{"formula": "ZnPtTeO6", "sg": "P-31c", "xc": "r²SCAN shifted to the HSE06 gap", "refractive index in the long-wavelength limit": 2.21, "clamped-ion dielectric permittivity ε(∞)": 4.89, "refractive index at 589 nm": 2.28, "Δn(λ → ∞)": 0.212, "double refraction for 589 nm light": 0.236, "ν_d": 24}
{"formula": "ZrLi₂Cs₂Te₄", "sg": "C222", "xc": "r²SCAN+rVV10 shifted to the HSE06 gap", "refractive index in the long-wavelength limit": 2.26, "clamped-ion dielectric permittivity ε(∞)": 5.13, "refractive index at 589 nm": 2.48, "Δn(λ → ∞)": 0.010, "double refraction for 589 nm light": 0.034, "E_onset (direct absorption, α = 1/μm) [eV]": 2.77}
{"formula": "AlScZnO₄", "sg": "Imma", "xc": "r²SCAN shifted to the HSE06 gap", "refractive index in the long-wavelength limit": 1.87, "clamped-ion dielectric permittivity ε(∞)": 3.50, "refractive index at 589 nm": 1.90, "Δn(λ → ∞)": 0.050, "double refraction for 589 nm light": 0.054, "ν_d": 46}
{"formula": "Ca₂SiTe₄", "sg": "Pnma", "xc": "r²SCAN+rVV10 shifted to the HSE06 gap", "refractive index in the long-wavelength limit": 2.46, "clamped-ion dielectric permittivity ε(∞)": 6.07, "refractive index at 589 nm": 2.69, "Δn(λ → ∞)": 0.097, "double refraction for 589 nm light": 0.133, "E_onset (direct absorption, α = 1/μm) [eV]": 2.65}
{"formula": "C₁₃H₉NO₄", "sg": "P1̄", "xc": "r²SCAN+rVV10 shifted to the HSE06 gap", "refractive index in the long-wavelength limit": 2.22, "clamped-ion dielectric permittivity ε(∞)": 4.92, "Δn(λ → ∞)": 1.285, "double refraction for 589 nm light": 0.844, "E_onset (direct absorption, α = 1/μm) [eV]": 1.62, "calculated absorption threshold measured from the band-gap energy [eV]": 0.04}
{"formula": "C₁₆H₁₂N₂S₃", "sg": "P1̄", "xc": "r²SCAN+rVV10 shifted to the HSE06 gap", "refractive index in the long-wavelength limit": 1.91, "clamped-ion dielectric permittivity ε(∞)": 3.63, "refractive index at 589 nm": 1.97, "Δn(λ → ∞)": 0.379, "double refraction for 589 nm light": 0.435, "ν_d": 19}
{"formula": "C₄SBr₄", "sg": "Pc", "xc": "r²SCAN+rVV10 shifted to the HSE06 gap", "refractive index in the long-wavelength limit": 1.94, "clamped-ion dielectric permittivity ε(∞)": 3.75, "refractive index at 589 nm": 1.99, "Δn(λ → ∞)": 0.350, "double refraction for 589 nm light": 0.389, "ν_d": 24}
{"formula": "RuLiRbO₄", "sg": "P6₃", "xc": "r²SCAN shifted to the HSE06 gap", "refractive index in the long-wavelength limit": 1.86, "clamped-ion dielectric permittivity ε(∞)": 3.46, "refractive index at 589 nm": 1.95, "Δn(λ → ∞)": 0.007, "double refraction for 589 nm light": 0.043, "E_onset (direct absorption, α = 1/μm) [eV]": 2.69}
{"formula": "TlMnAlF6", "sg": "P312", "xc": "r²SCAN+U shifted to the HSE06 gap", "refractive index in the long-wavelength limit": 1.51, "clamped-ion dielectric permittivity ε(∞)": 2.27, "refractive index at 589 nm": 1.52, "Δn(λ → ∞)": 0.005, "double refraction for 589 nm light": 0.006, "ν_d": 50}
{"formula": "PbHfF6", "sg": "Cmme", "xc": "r²SCAN shifted to the HSE06 gap + spin-orbit coupling", "refractive index in the long-wavelength limit": 1.69, "clamped-ion dielectric permittivity ε(∞)": 2.86, "refractive index at 589 nm": 1.71, "Δn(λ → ∞)": 0.013, "double refraction for 589 nm light": 0.013, "ν_d": 49}
{"formula": "C10H10N2S6Zn", "sg": "C2/c", "xc": "r²SCAN+rVV10 shifted to the HSE06 gap", "refractive index in the long-wavelength limit": 1.93, "clamped-ion dielectric permittivity ε(∞)": 3.71, "refractive index at 589 nm": 2.00, "Δn(λ → ∞)": 0.234, "double refraction for 589 nm light": 0.282, "ν_d": 16}
{"formula": "TlRbH₂Cl₄", "sg": "I422", "xc": "r²SCAN shifted to the HSE06 gap + spin-orbit coupling", "refractive index in the long-wavelength limit": 1.80, "clamped-ion dielectric permittivity ε(∞)": 3.23, "refractive index at 589 nm": 1.84, "Δn(λ → ∞)": 0.088, "double refraction for 589 nm light": 0.092, "ν_d": 27}
{"formula": "LaBaAs₂Se₆", "sg": "P2₁/c", "xc": "r²SCAN+rVV10 shifted to the HSE06 gap", "refractive index in the long-wavelength limit": 2.97, "clamped-ion dielectric permittivity ε(∞)": 8.79, "refractive index at 589 nm": 3.55, "Δn(λ → ∞)": 0.319, "double refraction for 589 nm light": 0.674, "E_onset (direct absorption, α = 1/μm) [eV]": 2.14}
{"formula": "InCm2SbO7", "sg": "Imma", "xc": "r²SCAN shifted to the HSE06 gap", "refractive index in the long-wavelength limit": 2.03, "clamped-ion dielectric permittivity ε(∞)": 4.11, "refractive index at 589 nm": 2.07, "Δn(λ → ∞)": 0.003, "double refraction for 589 nm light": 0.003, "ν_d": 35}
{"formula": "type-I clathrate Si", "sg": "Pm-3n", "xc": "r²SCAN shifted to the HSE06 gap", "refractive index in the long-wavelength limit": 3.06, "clamped-ion dielectric permittivity ε(∞)": 9.38, "refractive index at 589 nm": 3.42, "E_onset (direct absorption, α = 1/μm) [eV]": 2.59, "calculated absorption threshold measured from the band-gap energy [eV]": 0.70, "E_onset (direct absorption, α = 10/μm) [eV]": 3.12, "observed": "Si (Fd-3m): refractive index 3.42 (at 4000 nm); Si (phase not stated): electronic permittivity 12 (optical dielectric constant)"}
{"formula": "In₃YSe₄", "sg": "R3̄m", "xc": "r²SCAN+rVV10 shifted to the HSE06 gap", "refractive index in the long-wavelength limit": 3.35, "clamped-ion dielectric permittivity ε(∞)": 11.3, "refractive index at 589 nm": 3.40, "Δn(λ → ∞)": 0.404, "double refraction for 589 nm light": 0.734, "E_onset (direct absorption, α = 1/μm) [eV]": 1.13}
{"formula": "ordered KNa₀.₅Li₀.₅Te", "sg": "Ibam", "xc": "r²SCAN+rVV10 shifted to the HSE06 gap", "refractive index in the long-wavelength limit": 2.07, "clamped-ion dielectric permittivity ε(∞)": 4.28, "refractive index at 589 nm": 2.20, "Δn(λ → ∞)": 0.017, "double refraction for 589 nm light": 0.021, "ν_d": 11}
{"formula": "Nd₃Si₂O₈Cl", "sg": "Pnma", "xc": "r²SCAN shifted to the HSE06 gap", "refractive index in the long-wavelength limit": 1.81, "clamped-ion dielectric permittivity ε(∞)": 3.27, "refractive index at 589 nm": 1.83, "Δn(λ → ∞)": 0.012, "double refraction for 589 nm light": 0.012, "ν_d": 54}
{"formula": "Pu₃BaRb₄O₁₂", "sg": "Im3̄m", "xc": "r²SCAN shifted to the HSE06 gap", "refractive index in the long-wavelength limit": 2.23, "clamped-ion dielectric permittivity ε(∞)": 4.96, "refractive index at 589 nm": 3.05, "E_onset (direct absorption, α = 1/μm) [eV]": 2.14, "calculated absorption threshold measured from the band-gap energy [eV]": 0.21, "E_onset (direct absorption, α = 10/μm) [eV]": 2.17}
{"formula": "Cs4BeBi2", "sg": "R-3m", "xc": "r²SCAN shifted to the HSE06 gap + spin-orbit coupling", "refractive index in the long-wavelength limit": 2.42, "clamped-ion dielectric permittivity ε(∞)": 5.87, "refractive index at 589 nm": 2.96, "Δn(λ → ∞)": 0.374, "double refraction for 589 nm light": 0.815, "E_onset (direct absorption, α = 1/μm) [eV]": 1.51}
{"formula": "ordered Cs₁.₅K₀.₅AgAs", "sg": "Pm", "xc": "r²SCAN+rVV10 shifted to the HSE06 gap", "refractive index in the long-wavelength limit": 2.59, "clamped-ion dielectric permittivity ε(∞)": 6.72, "refractive index at 589 nm": 3.26, "Δn(λ → ∞)": 0.333, "double refraction for 589 nm light": 0.984, "E_onset (direct absorption, α = 1/μm) [eV]": 1.85}
{"formula": "Ge₂VO₆", "sg": "C2/c", "xc": "r²SCAN+U shifted to the HSE06 gap", "refractive index in the long-wavelength limit": 1.91, "clamped-ion dielectric permittivity ε(∞)": 3.65, "refractive index at 589 nm": 1.97, "Δn(λ → ∞)": 0.093, "double refraction for 589 nm light": 0.099, "ν_d": 14}
{"formula": "ScNaK₂F₆", "sg": "I4/m", "xc": "r²SCAN shifted to the HSE06 gap", "refractive index in the long-wavelength limit": 1.43, "clamped-ion dielectric permittivity ε(∞)": 2.03, "refractive index at 589 nm": 1.43, "Δn(λ → ∞)": 0.002, "double refraction for 589 nm light": 0.002, "ν_d": 91}
{"formula": "BaBr₂F₈", "sg": "I4̄", "xc": "r²SCAN shifted to the HSE06 gap", "refractive index in the long-wavelength limit": 1.67, "clamped-ion dielectric permittivity ε(∞)": 2.80, "refractive index at 589 nm": 1.70, "Δn(λ → ∞)": 0.167, "double refraction for 589 nm light": 0.180, "ν_d": 35}
{"formula": "Eu₃LiSiO₄Cl₃", "sg": "Pmna", "xc": "r²SCAN shifted to the HSE06 gap", "refractive index in the long-wavelength limit": 1.80, "clamped-ion dielectric permittivity ε(∞)": 3.24, "refractive index at 589 nm": 1.85, "Δn(λ → ∞)": 0.021, "double refraction for 589 nm light": 0.026, "ν_d": 18}
{"formula": "VRb₂As₂", "sg": "Ibam", "xc": "r²SCAN+rVV10 shifted to the HSE06 gap", "refractive index in the long-wavelength limit": 3.21, "clamped-ion dielectric permittivity ε(∞)": 10.3, "refractive index at 589 nm": 2.98, "Δn(λ → ∞)": 2.168, "double refraction for 589 nm light": 1.213, "E_onset (direct absorption, α = 1/μm) [eV]": 0.82}
{"formula": "OsPaCo₂O₈", "sg": "Cmmm", "xc": "r²SCAN+U shifted to the HSE06 gap", "refractive index in the long-wavelength limit": 2.91, "clamped-ion dielectric permittivity ε(∞)": 8.46, "refractive index at 589 nm": 3.72, "Δn(λ → ∞)": 0.600, "double refraction for 589 nm light": 2.047, "E_onset (direct absorption, α = 1/μm) [eV]": 1.39}
{"formula": "Na3Ho3HfS8", "sg": "R-3m", "xc": "r²SCAN shifted to the HSE06 gap", "refractive index in the long-wavelength limit": 2.27, "clamped-ion dielectric permittivity ε(∞)": 5.14, "refractive index at 589 nm": 2.39, "Δn(λ → ∞)": 0.165, "double refraction for 589 nm light": 0.212, "ν_d": 13}
{"formula": "AgCr3O8", "sg": "C2/m", "xc": "r²SCAN+U shifted to the HSE06 gap", "refractive index in the long-wavelength limit": 2.41, "clamped-ion dielectric permittivity ε(∞)": 5.82, "refractive index at 589 nm": 2.71, "Δn(λ → ∞)": 0.214, "double refraction for 589 nm light": 0.398, "E_onset (direct absorption, α = 1/μm) [eV]": 2.43}
{"formula": "Rb₃I₂Br", "sg": "Immm", "xc": "r²SCAN+rVV10 shifted to the HSE06 gap", "refractive index in the long-wavelength limit": 1.67, "clamped-ion dielectric permittivity ε(∞)": 2.79, "refractive index at 589 nm": 1.70, "Δn(λ → ∞)": 0.002, "double refraction for 589 nm light": 0.002, "ν_d": 30}
{"formula": "K4I2O9", "sg": "P63/mmc", "xc": "r²SCAN shifted to the HSE06 gap", "refractive index in the long-wavelength limit": 1.67, "clamped-ion dielectric permittivity ε(∞)": 2.80, "refractive index at 589 nm": 1.70, "Δn(λ → ∞)": 0.041, "double refraction for 589 nm light": 0.047, "ν_d": 40}
{"formula": "Cu₄Er₄K₂S₉", "sg": "C2/m", "xc": "r²SCAN shifted to the HSE06 gap", "refractive index in the long-wavelength limit": 2.47, "clamped-ion dielectric permittivity ε(∞)": 6.08, "refractive index at 589 nm": 2.65, "Δn(λ → ∞)": 0.106, "double refraction for 589 nm light": 0.153, "E_onset (direct absorption, α = 1/μm) [eV]": 2.94}